According to r2SCAN+rVV10, Ta₀.₈Ti₀.₂Ox glass (remark: a learned potential made the glass) has an electronic dielectric constant of 4.47 and an ε_static of 20.2. According to r2SCAN+rVV10, SiO₂-SrO glass (molar ratio 63.4:36.6) (remark: a learned potential made the glass) has an electronic dielectric constant of 2.54 and an ε_static of 7.69. According to r2SCAN+rVV10, Se₀.₇₃As₀.₁₇Ge₀.₁ glass (remark: a learned potential made the glass) has an electronic dielectric constant of 7.07 and an ε_static of 9.59. According to r2SCAN+rVV10, amorphous Sn31Zn30Mg24Ga15 oxide (remark: a learned potential made the glass) has an electronic dielectric constant of 3.85 and an ε_static of 13.8. At the r2SCAN+rVV10 level, La₀.₄₄Ta₀.₃₁Al₀.₂₅Ox glass (remark: a learned potential made the glass) shows an electronic dielectric constant of 3.90 and an ε_static of 19.9. According to r2SCAN+rVV10, Hf₀.₃Zr₀.₂₅Ti₀.₂₃Al₀.₂₂Ox glass (remark: a learned potential made the glass) has an electronic dielectric constant of 4.35 and an ε_static of 19.5. According to r2SCAN+rVV10, amorphous Hf36Si26Nb23Y15 oxide (remark: a learned potential made the glass) has an electronic dielectric constant of 3.83 and an ε_static of 16.1. According to r2SCAN+rVV10, amorphous Si52Al28Ge20 oxide (remark: a learned potential made the glass) has an electronic dielectric constant of 2.33 and an ε_static of 4.95. At the r2SCAN+rVV10 level, amorphous Nb72Ge14Zr14 oxide (remark: a learned potential made the glass) shows an electronic dielectric constant of 4.21 and an ε_static of 19.9. According to r2SCAN+rVV10, silicon-nitrogen glass (54 at.% Si and 46 at.% N, ρ = 2.782 g/cm³) (remark: a learned potential made the glass) has an electronic dielectric constant of 6.97 and an ε_static of 11.4. At the r2SCAN+rVV10 level, SiBNH glass (atomic ratio Si:B:N:H = 11:39:27:23, ρ = 2.801 g/cm³) (remark: a learned potential made the glass; the glass is under strong stress) shows an electronic dielectric constant of 6.97 and an ε_static of 11.8. According to r2SCAN+rVV10, Ta₀.₈₅La₀.₁₅Ox glass (remark: a learned potential made the glass) has an electronic dielectric constant of 4.21 and an ε_static of 20.2.